* amorphous HfO2 with 6.7 OH per nm², then modified (added HCl: 3.3 per nm²), recoil ejection of HfCl(OH2) from the surface, kick along the outward normal to the group fragment of 1 Hf, 1 Cl, 1 O and 2 H as a whole, which has 5 Hf-O bonds to the surface and whose Hf lies 2.37 Å below the highest atom, 1.19 nm² cell at 0 K, one trajectory after a recoil of 11.6 eV: r2SCAN molecular dynamics (remark: may be off, as the trajectory didn't conserve energy well; a learned potential made the glass) potential energy change ΔV at 283.3 fs along the trajectory 8.50 eV, potential energy change ΔV at 380.8 fs along the trajectory 8.63 eV, potential energy change ΔV at 430.3 fs along the trajectory 8.47 eV
* clean Cu(111) surface after addition of 6.1 N/nm², recoil ejection of N from the surface, kick along the outward normal to the N atom, which has 4 N-Cu bonds to the surface and lies 0.16 Å below the highest atom, 0.66 nm² cell at 0 K, one trajectory after a recoil of 6.124 eV: r2SCAN molecular dynamics potential energy change ΔV at 5.98 fs along the trajectory 0.75 eV, potential energy change ΔV at 12.76 fs along the trajectory 2.53 eV, potential energy change ΔV at 19.92 fs along the trajectory 3.92 eV, potential energy change ΔV at 31.91 fs along the trajectory 4.76 eV, potential energy change ΔV at 47.44 fs along the trajectory 5.07 eV, potential energy change ΔV at 64.29 fs along the trajectory 5.27 eV